Q: What does r2SCAN ΔSCF on r2SCAN+rVV10 geometries give for a C atom (in C4H14N2OZr; bonded to 3 H and N; one of 4 alike) of the adsorbed product of the step O-Zr(NMe2)3* + H2O → O-Zr(NMe2)2(OH)* + HNMe2 (earlier: Zr(NMe2)4 binds at O-H and loses NMe2 as HNMe2) on am-Ta2O5 with a surface OH concentration of 4.7 per nm² (adsorbed at an areal density of 0.79/nm²) (remark: not checked against measurements; one small patch, and a learned potential made the glass; the surface is metastable, as it has a lower form; one NMe2 had taken a further hydrogen beforehand, which the equation doesn't show; the product may have lower forms)?
A: The C 1s chemical shift relative to C bonded to 3 H and N in gaseous tetrakis(dimethylamido)zirconium, averaged over 8 such atoms is -0.30 eV, the initial-state part of the C 1s shift (relative to C bonded to 3 H and N in gaseous Zr(NMe2)4, a mean over 8 such atoms) is 0.50 eV and the screening part of the C 1s XPS binding-energy shift relative to C bonded to 3 H and one N in gas-phase TDMAZ, averaged over 8 such atoms is -0.80 eV.

Q: What does optB86b-vdW on r2SCAN geometries give for vacancy-mediated Cd diffusion in VN [P-6m2, hexagonal] (at a V lattice site with a paired V vacancy, rich limits bounded by the pure elements or by spontaneously forming vacancies, no competing compounds included) (remark: the same calculation in r2SCAN missed its lab check; a structure wasn't relaxed in its final electronic state; diffusion in real samples may be far faster)?
A: The Q with thermal equilibrium vacancies (V-rich limit) is 6.75 eV and the Q with thermal equilibrium vacancies (N-rich limit) is 4.01 eV.

Task: estimate the ωB97X-D3(BJ) result for gaseous Hf(OMe)4(SMe2)⁺ (doublet, cation of: (dimethyl sulfide)tetramethoxohafnium).
Answer: widest angle at hafnium between Hf–O and Hf–S bonds 137 °

Q: What does r2SCAN molecular dynamics give for the recoil ejection of Ga from the surface of bare amorphous InGaZnO4 (outward normal impulse on the gallium atom, bound to the surface via 4 oxygen neighbors and recessed 1.28 Å from the highest atom, recoil energy 14.85 eV, one trajectory in a 1.16 nm² cell at 0 K) (remark: a learned potential made the glass)?
A: The restoring force on the gallium atom at t = 77.22 fs is 1.81 eV/Å, the restoring force on the gallium atom at t = 94.13 fs is 1.54 eV/Å, the restoring force on the gallium atom at t = 109.13 fs is 1.36 eV/Å and the restoring force on the gallium atom at t = 130.13 fs is 0.74 eV/Å.